DFT results

| Compound | Space group | Case | Theory | Remark | A_iso(²⁹Si) [MHz] | Axial component b of the ²⁹Si hyperfine tensor (A∥ = a + 2b) [MHz] |
|---|---|---|---|---|---|---|
| diamond cubic Si | Fd-3m | interstitial Ca, charge +1, spin 1/2, about C3v symmetry, nucleus: Si with 4 Si at 2.35 to 2.36 Å, 4.56 Å from the atom with the most spin, mean of 3 alike | HSE06 | probably depends on the cell's size; the isotropic part lacks core polarization | -33.4 | 0.16 |